Crystal	System	Theory	Remark	Result
unsupported 8-cation-layer (011) slab cleaved from ferroelectric o-ZrO2 (Pca21)	polar c axis, 1×2 supercell, 1 F⁻ adsorbed on the positive surface and as many O replaced by F on the negative surface per 76 Å² cell	r²SCAN on r²SCAN+rVV10 geometries	not checked against measurements; includes the effect of the field from its faces' net charge; the bare film is only metastable; it may have no barrier to the lower form; only metastable	energy change from the bare film (per pair of charges put on the faces, taking up HF and giving off H2O, negative if favorable) -4.579 eV
fluorinated α-Al2O3(0001), with 15.3 F per nm²	ligand transfer F* + AlCl2(CH3) → Cl* + AlFCl(CH3), which hands Cl to a top Al atom (originally bonded to 3 O and 3 F), 1.37 nm² cell	rev-vdW-DF2//r²SCAN+rVV10	r2SCAN+rVV10 missed its lab check on barriers; a surface atom is also pulled from its site	activation barrier (from the adsorbed state) 1.43 eV; transition-state energy (relative to the separated reactants) 1.10 eV; reverse barrier (from the adsorbed products) 0.41 eV